First-principles data

CdHgZn3Se5 [#160]
functional: HSE06
computed smallest direct gap: 1.124 eV